Calculated properties

## Sr2ZnWO6 (I4/m)
DFT (LDA) results
formation energy: -2.8 eV/atom

## cubic Ni$_{7}$Hg (Fm$\bar{3}$m)
optB88-vdW results
mean atomic volume: 12 Å³ per atom

## cubic Pb2ScNbO6 (Fm-3m)
DFT-PBEsol results
mean atomic volume: 13 Å³ per atom

## orthorhombic LiZrNO (Pmmn)
DFT (LDA) results
calculated smallest direct gap: 1.696 eV

## Sr₄SbPBr₂ (I4̄m2, #119), at a pressure of 4 GPa
DFT-PBEsol results
mean atomic volume: 29 Å³ per atom

## Y2CSe (R-3m)
DFT-PBEsol results
electronic density of states near the Fermi level (within about 0.4 eV): 0.135 states/eV per atom
Γ-point frequency of the computational cell's topmost phonon branch: 442.2 cm⁻¹

## BeHg2Se2Te (Imm2)
PET-OMat-S (machine-learned potential) results
formation energy: -0.3 eV/atom

## hexagonal CoB (P$\bar{6}$m2)
DFT-PBEsol results
calculated VBM–CBM gap: 0.0 eV
measured: CoB (Pnma): band gap 0 eV (a metal, no gap)

## cubic Be$_{4}$IrIn (F$\bar{4}$3m), in the unit cell of Be$_{4}$IrAl
DFT (r2SCAN) results
average nearest-neighbor distance ⟨d$_{NN}$⟩: 2.267 Å
mean distance d$_{avg}$ of the 16 nearest atoms from the In site: 2.556 Å

## hexagonal close-packed Ru, ε_[0001] = -1.5%, uniaxial
MACE-MPA-0 (machine-learned potential) results
lowest ω$_{opt}$(Γ) (< 0 if imaginary): 188.0 cm⁻¹

## tetragonal ordered Sn$_{0.5}$Ge$_{0.25}$Si$_{0.25}$ (P$\bar{4}$m2)
SOGGA results
formation energy: 0.1 eV/atom

## CrMn2Si (Fm-3m)
DFT (r2SCAN) results
electronic density of states near the Fermi level (within about 0.2 eV): 0.641 states/eV per atom
Fermi velocity averaged over the Fermi surface: 2.373 10⁵ m/s
G$_{Hill}$: 142.1 GPa
Young's modulus (Voigt–Reuss–Hill average): 366.3 GPa
elastic modulus C$_{11}$: 462.7 GPa
elastic modulus C$_{12}$: 202.8 GPa

## rhombohedral Sr$_{2}$CuAl (R3m)
DFT (r2SCAN) results
lowest ω$_{opt}$(Γ) (< 0 if imaginary): 70.42 cm⁻¹

## Al3N2P (P3m1)
hybrid DFT (HSE06) results
formation energy: -0.9 eV/atom

## Cu₂Y₂Zn₂As₃P (Cm), biaxially strained by +1% in the (001) plane
DFT (r2SCAN) results
largest Y–ligand distance in the first coordination shell: 3.523 Å
strain perpendicular to the (001) plane: -1.017 %

## rhombohedral B$_{5}$N$_{2}$As$_{3}$ (R3m)
hybrid DFT (HSE06) results
mean atomic volume: 10 Å³ per atom